PBEsol on r2SCAN geometries gives the point defect Mn_Al in trigonal Ni2Al3 (P-3m1) (lowest of the nonequivalent sites, elemental-reference or zero-vacancy-energy bounds for the rich limits, equilibrium with other compounds disregarded) (remark: not checked against measurements) a solution energy of Mn under Ni-rich conditions, relative to bulk Mn of 0.60 eV and a solution energy of Mn under Al-rich conditions, relative to bulk Mn of 1.64 eV. PBEsol on rescaled r2SCAN geometries predicts that the point defect C_i in hexagonal niobium nitride (P-6m2) (lowest-energy site, kick-out configuration with C on the N site, C coordinated by 1 N, host N displaced from lattice sites, C referenced to diamond) (remark: not checked against measurements) has a dissolution energy neglecting zero-point vibrations of 5.07 eV.